Computed values

Compound, Case, Method, Remark, Result
"NH2/NH-terminated β-Si3N4(0001) (6.0 NH2 nm⁻², 6.0 NH nm⁻²)", "band of the antisymmetric N-H stretch of weakly hydrogen-bonded NH2 bonded to Si (4 modes per cell) at the reacting site before the step N-MoF5* + N2H4 → N-MoF4(NHNH2)* + HF (earlier: MoF6 binds at N-H and loses F as HF; one surface proton had also moved), cell covering 1.5 square nanometres", r²SCAN+rVV10, such values missed their lab check in r2SCAN+rVV10, harmonic wavenumber of the band's lowest mode 3587 cm-1; harmonic wavenumber of the band's highest mode 3631 cm-1
"SiO2 (amorphous, surface OH: 4.1 nm⁻²)", "band of the O-H stretch of OH bonded to Si (2 modes per cell) at the reacting site before the step O-H* + HfCl4 → O-HfCl3* + HCl, cell covering 1.5 square nanometres", r²SCAN+rVV10, "such values missed their lab check in r2SCAN+rVV10; one small patch, and a learned potential made the glass", harmonic wavenumber of the band's lowest mode 3844 cm-1; harmonic wavenumber of the band's highest mode 3851 cm-1; harmonic wavenumber (as seen by a field normal to the surface) 3850 cm-1; harmonic wavenumber (as seen by a field parallel to the surface) 3845 cm-1